When an N atom (in C4H15HfN4; bonded to H, N and Hf; accepting an H bond from N) of the adsorbed product of the step N-Hf(NMe2)3* + N2H4 → N-Hf(NMe2)2(NHNH2)* + HNMe2 (earlier: Hf(NMe2)4 binds at N-H and loses NMe2 as HNMe2) on β-Si₃N₄(0001) (6.0 NH₂/nm², 6.0 NH/nm²) (at a coverage of 0.67/nm²) is calculated with r2SCAN ΔSCF on r2SCAN+rVV10 geometries (remark: not checked against measurements; the product may have lower forms), the N 1s core-electron binding energy shift (ΔCEBE) relative to N bound to 2 H and N in an isolated N₂H₄ molecule is -3.95 eV, the initial-state N 1s binding energy shift with respect to N bound to 2 H and another N in gaseous N₂H₄ is -1.50 eV and the N 1s final-state shift vs. N with 2 H and one N as nearest neighbors in N₂H₄ vapor is -2.45 eV. When an N atom (bonded to 2 H and C, and to Ru of the surface) of intact adsorbed MeNH2 on bare Ru(0001) (coverage 0.99 per nm²) is calculated with PBEsol ΔSCF on r2SCAN+rVV10 geometries (remark: not checked against measurements), the core-level N 1s binding-energy shift (relative to N bonded to 2 H and C in gaseous MeNH2, after adding the adsorbate-free surface's work function) is -0.16 eV. We ran r2SCAN ΔSCF on HSE06 geometries on an N atom (bonded to 2 Si at 1.62 to 1.65 Å with an angle of 140°; 3.2 Å from the defect's centre; 2.5 Å into the amorphous Si3N4 from the interface) at a Si dangling bond (backed by two N and one O) (charge -1; 0.2 Å into the amorphous Si3N4 from the interface) in a stack of SiO2 on Si3N4 (remark: atoms' shifts narrowly missed their lab check; one small model of the interface) and found that its nitrogen 1s binding energy minus its average over the interior of the amorphous Si₃N₄ lacking the defect is -2.31 eV. When an N atom (in C6H16HfN2; bonded to 2 C and Hf, and to Si of the surface) of reacted Hf(NEtMe)4 (split into C6H16HfN2 (on O and Si) and 2 × C3H8N (on Si)) on amorphous SiO₂ after drying, with 1.4 free OH/nm² and exposed, strained Si centers (at a coverage of 0.69/nm²) is calculated with HSE06 ΔSCF on r2SCAN+rVV10 geometries (remark: not checked against measurements; one small patch, and a learned potential made the glass; the surface is metastable, as it has a lower form; other products may be lower), the N 1s CLS (reference: N bound to 2 C and 1 Hf in gas-phase TEMAHf) is 1.81 eV. When an N atom (bonded to 3 C; one of 2 alike) of intact adsorbed 1,3-dimethylimidazol-2-ylidene on a-HfO₂ (6.7 OH/nm²) (at a coverage of 0.84/nm²) is calculated with PBEsol ΔSCF on r2SCAN+rVV10 geometries (remark: not checked against measurements; one small patch, and a learned potential made the glass), the core-level N 1s binding-energy shift (relative to N bonded to 3 C in gaseous IMe) is -0.23 eV. We ran RPBE ΔSCF on r2SCAN+rVV10 geometries on an N atom (bonded to 2 C and Ta; N-C 1.45 Å, N-Ta 2.08 Å) of intact adsorbed Ta(NMe2)5 on uncovered (111) face of iridium (at a coverage of 0.98/nm²) (remark: not checked against measurements; partly dissociated, with a bond stretched by over 18%; the hole is probably overscreened in this small cell; a charge-transfer final state, so the main line may lie higher) and found that its core-level N 1s binding-energy shift (relative to N bonded to 2 C and Ta in gaseous Ta(NMe2)5, 1.45, 1.45 and 2.04 Å from its heavy neighbours, after adding the adsorbate-free surface's work function) is 0.27 eV. We ran r2SCAN ΔSCF on r2SCAN+rVV10 geometries on an N atom (bonded to O, and to 3 Mo of the surface) of intact adsorbed NO on Mo(110), with half a layer of O in threefold hollows (2×1) (coverage 0.89 per nm²) (remark: not checked against measurements; a bond of the surface opens) and found that its N 1s chemical shift from nitrogen bonded to 3 H in the free NH₃ molecule, vacuum-referenced by adding the adsorbate-free surface's work function is -2.22 eV, its initial-state component of the N 1s XPS chemical shift with respect to N coordinated by 3 H in gaseous NH₃, after addition of the adsorbate-free substrate's work function is 3.23 eV and its N 1s binding-energy shift due to final-state effects, relative to nitrogen bonded to 3 hydrogen atoms in gaseous NH₃, after adding the work function of the surface without adsorbates is -5.45 eV. We ran r2SCAN ΔSCF on HSE06 geometries on an N atom (bonded to 3 Si at 1.67 to 1.74 Å; 4.0 Å into the amorphous Si3N4 from the interface) in a stack of Si3N4 on Si(111) (remark: atoms' shifts narrowly missed their lab check; one small model of the interface) and found that its N 1s XPS peak shift towards higher binding energy from the average position inside the amorphous Si₃N₄ is -0.43 eV. We ran HSE06 ΔSCF on r2SCAN geometries on a gallium antisite on the nitrogen site (Ga(N)) in gallium mononitride (GaN) (charge +4, atom: N with 5 Ga at 1.97 to 2.13 Å, 2.1 Å from the defect) (remark: such values missed their lab check) and found that its N 1s core-level shift relative to the perfect crystal is 2.12 eV. We ran PBEsol ΔSCF on HSE06 geometries on an N atom (bonded to 1 Si at 1.90 Å and 3 Ga at 1.97 to 2.12 Å; 5.1 Å from the defect's centre; 0.6 Å into the Al0.25Ga0.75N from the interface at the N face (000-1) of Al0.25Ga0.75N) at an N vacancy (charge +1; 1.4 Å into the amorphous Si3N4 from the interface at the N face (000-1) of Al0.25Ga0.75N) in a stack of Si₃N₄/Al₀.₂₅Ga₀.₇₅N system (polar Al₀.₂₅Ga₀.₇₅N orientations) (remark: atoms' shifts narrowly missed their lab check; one small model of the interface; atoms move off their sites) and found that its N 1s XPS peak shift towards higher binding energy from the mean peak position inside defect-free Al₀.₂₅Ga₀.₇₅N is 0.90 eV, its N 1s ΔBE (initial-state part, ref. mean BE inside Al₀.₂₅Ga₀.₇₅N without the defect) is 1.12 eV and its core-hole screening term in the nitrogen 1s photoemission shift from the mean line inside the Al₀.₂₅Ga₀.₇₅N before the defect is introduced is -0.22 eV. We ran r2SCAN ΔSCF on oxygen incorporated on the nitrogen sublattice adjacent to a vacant boron site (O(N)–Va(B)) in c-boron nitride (charge -2, atom: N with 3 B at 1.46 to 1.47 Å, 1.7 Å from the defect) (remark: such values missed their lab check) and found that its N 1s core-level shift relative to the perfect crystal is -3.63 eV, its initial-state N 1s binding-energy shift with respect to the pristine crystal is -3.85 eV and its final-state relaxation contribution to the N 1s BE shift from the perfect-lattice value is 0.22 eV. We ran HSE06 ΔSCF on r2SCAN+rVV10 geometries on an N atom (in C2H6N; bonded to 2 C, and to Zr of the surface) of the adsorbed product of the step Hf(NMe2)4 → Hf(NMe2)3* + NMe2* on clean (1̄11)-oriented monoclinic ZrO₂ surface (at a coverage of 0.75/nm²) (remark: not checked against measurements; the product may have lower forms) and found that its core-level shift (CLS) of N 1s referenced to the N atom with 2 C and one Hf as nearest neighbors in an isolated Hf(NMe2)4 molecule is -1.07 eV. When Mg on Al's site next to a vacancy of N in wurtzite AlN (space group P63mc) (charge 0, atom: N with 3 Al at 1.84 to 1.85 Å and 1 Mg at 2.01 Å, 2.0 Å from the defect) is calculated with HSE06 ΔSCF on r2SCAN geometries (remark: such values missed their lab check), the N 1s core-level shift relative to the perfect crystal is -0.72 eV. We ran r2SCAN ΔSCF on r2SCAN+rVV10 geometries on an N atom (bonded to 2 C and In, and to Zn of the surface) of intact adsorbed In(NMe2)3 on bare a-InGaZnO₄ surface (at a coverage of 0.86/nm²) (remark: not checked against measurements; one small patch, and a learned potential made the glass) and found that its core-level N 1s binding-energy shift (relative to N bonded to 2 C and In in gaseous In(NMe2)3) is 1.17 eV, its initial-state part of the N 1s shift (relative to N bonded to 2 C and In in gaseous In(NMe2)3) is 2.35 eV and its final-state (screening) part of the N 1s shift (relative to N bonded to 2 C and In in gaseous In(NMe2)3) is -1.18 eV.